At the ωB97M-V//ωB97X-D3(BJ) level, gaseous NbS2 (name: niobium disulfide) shows an energy change on structural relaxation of the cation after vertical ionization of -0.05 eV and an anion energy change on optimisation from the neutral molecule's geometry of -0.24 eV.

At the r²SCAN-D4/SMD//B3LYP-D4 with 12 explicit outer waters level, aqueous complex formation ([Pt(H2O)4]^2+ + C6H4N3^- = [Pt(C6H5N3)(OH)(H2O)2]^+ + H2O) (ligand, in any protonation state: benzotriazole) (remark: the same calculation in ωB97M-V/SMD missed its lab check; the method's mean absolute error on like measurements is 1.9 log units) shows a log10 of the association constant at 25 °C of 15.5.